formula; case; functional; remark; result
amorphous SiO2 surface bearing 4.1 OH groups per nm²; "reaction C2H3O2* + H2 → AcOH + H* at a full inhibitor layer of acetic acid (bound by AcOH + OH* → C2H3O2* + H2O; 3.4 per nm²), 1.45 nm² supercell"; r2SCAN+rVV10; "one patch of a glass that a learned potential made; the slab has a lower form"; length of the new H-Si bond in the product 1.47 Å
Cl-covered Si(111); "reaction H2(g) + Cl* → H* + HCl(g) (exchange with a surface group; the two bonds swap partners) at a surface Si atom, 1.15 nm² cell"; r2SCAN+rVV10; -; H-Si bond length of the newly formed bond in the product 1.49 Å
amorphous Si3N4 with 4.3 NH2 and 4.3 NH per 100 Å² of surface; "reaction C4H7O2* + H2 → nPrCOOH + H* at a full inhibitor layer of butanoic acid (bound by nPrCOOH + NH2* → C4H7O2* + NH3; 4.3 per nm²), 1.16 nm² supercell"; r2SCAN+rVV10; "its edge-sharing tetrahedra may be unusually reactive; one patch of a glass that a learned potential made; the slab has a lower form"; length of the new H-Si bond in the product 1.48 Å
otherwise unpassivated Si(001)-(2×1); "reaction SiH3* → SiH2* + H* (decomposition of an adsorbed fragment; the group's H moves to a surface Si atom that is three or more bonds from its site, and its Si atom bonds to a surface Ge atom that is bonded to its site) at the two atoms of one dimer (Si-SiH3 and Ge-H), 2.36 nm² surface cell"; r2SCAN+rVV10; a bare dimer is flat rather than buckled in some state; "H-Si bond length of the newly formed bond in the product 1.49 Å; Si-Ge bond length of the newly formed bond in the product 2.38 Å"
Si(001)-2x1:Cl containing one P atom in the subsurface position right below the reaction site; "reaction GeH4(g) + Cl* → H* + GeH3Cl(g) (exchange with a surface group; the two bonds swap partners) at a surface Si atom, 2.36 nm² surface cell"; r2SCAN+rVV10; -; H-Si bond length of the newly formed bond in the product 1.49 Å